At the r2SCAN on r2SCAN+rVV10 geometries level, a surface Mo atom (bonded to 10 Mo, and to Cl and Al of the adsorbate; 0.1 Å above the adsorbate-free surface's top heavy atom; one of 2 alike) beside reacted AlCl3 (split into AlCl (on Mo) and 2 × Cl (on Mo)) on clean (110) surface of molybdenum (0.89 nm⁻² coverage) (remark: other products may be lower) shows a Bader charge of Mo (ground state) of -0.09 e, a Bader charge of Mo (with the core hole, counting its charge) of -0.53 e and a range of the initial-state Mo 3d5/2 shifts over the like atoms (highest less lowest) of 0.14 eV.